Computed values

Task: estimate the r²SCAN result for neutral antisite Pd on the Se sublattice (Pd_Se) in a sheet of PdSeO3 (40-atom host supercell, chemical potentials taken from the elemental phases).
Answer: energy of formation 3.25 eV

Task: estimate the r2SCAN+D3(BJ) result for a neutral O interstitial (O_i) in delafossite YbAgO2 (28-atom host supercell, chemical potentials taken from the elemental phases) (remark: doubtful: it includes the strain energy of another functional's geometry).
Answer: energy of formation 0.56 eV

Q: What does GGA-PBEsol give for a neutral Zn-on-Mg antisite (site 3 of 3) in Mg3Cd2Zn3O8 (space group P3m1) (48-atom cell, from the pure elements)?
A: The energy of formation is 2.35 eV.

Task: estimate the r²SCAN result for a neutral vacant Ca site (Va_Ca) in CaGeN (space group P4/nmm) (24-atom host supercell, chemical potentials taken from the elemental phases).
Answer: energy of formation 4.01 eV